Calculated properties

[r²SCAN+U+rVV10] Re₂MnO₈ (#12): mean Bader charge (Mn) = 1.69 e, mean Bader charge (Re) = 2.96 e, mean Bader charge (O) = -0.95 e
[r2SCAN] TlTiHF6 (P1): mean Bader basin volume (Tl) = 29.1 Å³, mean Bader basin volume (Ti) = 6.7 Å³, mean Bader basin volume (H) = 0.8 Å³, mean Bader basin volume (F) = 15.9 Å³
[r2SCAN] Zn₃NiY₄ (#123): interband ε2 (3 eV) = 12, interband ε2 (5 eV) = 5.9
[r²SCAN+rVV10 shifted to the HSE06 gap] HfSc₂Na₂Se₆ (#12): calculated onset above band gap = 0.84 eV, onset of direct absorption at 10 per μm = 2.81 eV, direct absorption at 589 nm = 0.00 per μm, efficiency of an ideal solar cell 0.5 μm thick by direct absorption = 5.5 %
[r2SCAN] PdIrLa₂ (#11): colour CIELAB (L*) = 78, colour CIELAB (a*) = -3, colour CIELAB (b*) = 1, colour CIELAB (C*) = 3
[r²SCAN shifted to the HSE06 gap] MgCa₃S₄ (#123): refractive index at long wavelengths = 2.16, electronic permittivity = 4.66, refractive index at 589 nm = 2.24, birefringence at long wavelengths = 0.000, birefringence at 589 nm = 0.001, Abbe number = 20
[r²SCAN+rVV10] C₁₅H₁₃KN₂OS₂ (#2): calculated band gap = 2.14 eV
[r²SCAN+U] MnNiMg₃₀O₃₂ (#123): quadrupole coupling size (Mn) = 4.44 MHz, highest NQR line (Mn) = 1.33 MHz
[r2SCAN] TaNb2C2 (R-3m): reflectance (450 nm) = 49 %, reflectance (550 nm) = 54 %, reflectance (633 nm) = 55 %, reflectance (650 nm) = 55 %
[r²SCAN+rVV10] Sn₂ScCuSe₅ (#36): formation energy = -0.73 eV/atom
[r²SCAN+rVV10] C₇H₇CaNO₆ (#15): nearest neighbours (O–H) = 0.98 Å, nearest neighbours (C–H) = 1.08 Å, nearest neighbours (C–O) = 1.26 Å, nearest neighbours (C–N) = 1.33 Å, nearest neighbours (C–C) = 1.39 Å, nearest neighbours (Ca–O) = 2.31 Å
[r²SCAN+rVV10] InHg₂TlBr₄ (#1): electron effective mass = 0.66 m_e